Computed values

[optB88-vdW//r²SCAN+rVV10] bare W(110), reaction [C4H9S]* + HfCp2Me2 → Me* + [C4H9S]Hf(C5H5)2Me (HfCp2Me2 = bis(cyclopentadienyl)dimethylhafnium) at a full inhibitor layer of butanethiol (bound by BuSH → C4H9S* + ½ H2; 6.1 per nm²), 1.48 nm² cell (remark: not checked against measurements; from a constrained structure, not a true saddle): saddle-point energy relative to the isolated reactants = 8.39 eV, activation barrier relative to the adsorbed state = 8.98 eV
[optB88-vdW//r²SCAN+rVV10] clean (0001) facet of Ru, reaction Ru(tmm)(CO)3 → Ru(tmm)(CO)2* + CO* (Ru(tmm)(CO)3 = tricarbonyl(trimethylenemethane)ruthenium) at a full inhibitor layer of dichlorodimethylsilane (bound by SiMe2Cl2 → SiC2H5Cl2* + ½ H2; 2.5 per nm²), less one molecule per cell,, slab cell with a surface area of 1.57 nm² (remark: not checked against measurements; the inhibitors move aside, over an unknown barrier): saddle-point energy relative to the isolated reactants = -3.48 eV, change in transition-state energy on inhibition, inhibited minus uninhibited, most favourable site on each surface = -0.33 eV, E(adsorbed products) − E(separated reactants) = -3.55 eV
[ωB97M-V//r²SCAN+rVV10] amorphous SiO2 with 4.1 OH per nm², reaction O-H* + Ru(tmm)(CO)3 → O-Ru(CO)3(tmm·H)* (Ru(tmm)(CO)3 = tricarbonyl(trimethylenemethane)ruthenium) at a full inhibitor layer of (dimethylamino)dimethyl(3,3,3-trifluoropropyl)silane (bound by SiMe2(C2H4CF3)(NMe2) + H* → SiC5H10F3* + C2H7N; 2.1 per nm²), less one molecule per cell,, 1.45 nm² cell (remark: not checked against measurements; one patch of a glass that a learned potential made; the slab has a lower form): saddle-point energy relative to the isolated reactants = 0.70 eV, activation barrier relative to the adsorbed state = 1.45 eV, change in transition-state energy on inhibition, inhibited minus uninhibited, most favourable site on each surface = 0.57 eV, E(adsorbed products) − E(separated reactants) = -0.82 eV
[optB88-vdW//r²SCAN+rVV10] aminated monoclinic HfO2(001) with 3.8 × 10¹⁴ cm⁻² bridging NH2 and 3.8 × 10¹⁴ cm⁻² bridging OH, reaction N-H* + MoO2Cl2 → N-MoO2Cl* + HCl at a full inhibitor layer of aniline (bound by aniline + NH2* → C6H6N* + NH3; 3.8 per nm²), less one molecule per cell,, slab cell with a surface area of 1.06 nm² (remark: not checked against measurements; an unconfirmed saddle; the slab has a lower form): saddle-point energy relative to the isolated reactants = -0.47 eV, activation barrier relative to the adsorbed state = 0.92 eV, change in transition-state energy on inhibition, inhibited minus uninhibited, most favourable site on each surface = 0.10 eV